Computed values

MACE-MPA-0 (machine-learned potential) run on triclinic CaZrSiGeO7 in P1 (remark: doubtful: the cell and its end members may not have kept one structure) finished: excess enthalpy over a mechanical mixture of C2 CaZrSi2O7 and C2 CaZrGe2O7 = -0.116 meV per atom